DFT results

S-site As (AsS) in tetragonal SrS3 in P-421m (Wyckoff position 2c at (0, 0.5, 0.19)) was studied in hybrid DFT (HSE06), where its (+/0) charge transition level above the VBM equals 0.46 eV, its (+/0) charge transition level below the CBM equals 2.13 eV, its (0/−) charge transition level above the VBM equals 1.29 eV and its (0/−) charge transition level below the CBM equals 1.30 eV.

Sc-site Mg (MgSc) in ScAlO3 perovskite in Pnma was studied in DD-RSH-CAM (remark: further charges may be stable), where its (+/0) charge transition level above the VBM equals 1.35 eV, its (+/0) charge transition level below the CBM equals 6.89 eV, its (0/−) charge transition level above the VBM equals 1.44 eV and its (0/−) charge transition level below the CBM equals 6.80 eV.

Rh vacancy in NbRhGe in F-43m was studied in r²SCAN with HSE06 band edges, where its (+/0) charge transition level above the VBM equals 1.30 eV and its (+/0) charge transition level below the CBM equals 0.04 eV.

Within r²SCAN with HSE06 band edges, S-site Cl (ClS) in triclinic Ag10Si3S11 in P-1 (crystallographic site 2i, (x, y, z) = (0.47, 0.5, 0.16)) is found to have a (+/−) charge transition level above the VBM of 1.68 eV and a (+/−) charge transition level below the CBM of 0.33 eV.

Dy on Cd's site in K3Cd2SbO6 in C2/m was studied in r²SCAN with HSE06 band edges (remark: 4f levels left out), where its (+/0) charge transition level above the VBM equals 3.28 eV and its (+/0) charge transition level below the CBM equals 0.05 eV.

Be-site Li (LiBe) in tetragonal Zn3BeTe4 in I-42m was studied in hybrid DFT (HSE06), where its (0/−) charge transition level above the VBM equals 0.07 eV and its (0/−) charge transition level below the CBM equals 2.72 eV.

In-site Mg (MgIn) in cubic Ca3In2Si3O12 in Ia-3d was studied in hybrid DFT (HSE06) (remark: further charges may be stable), where its (0/−) charge transition level above the VBM equals 0.83 eV and its (0/−) charge transition level below the CBM equals 4.84 eV.

Te vacancy in Be2TeSe in I-42d was studied in r²SCAN with HSE06 band edges, where its (2+/+) charge transition level above the VBM equals 1.47 eV, its (2+/+) charge transition level below the CBM equals 1.49 eV, its (+/0) charge transition level above the VBM equals 1.69 eV, its (+/0) charge transition level below the CBM equals 1.27 eV, its (0/2−) charge transition level above the VBM equals 2.43 eV and its (0/2−) charge transition level below the CBM equals 0.52 eV.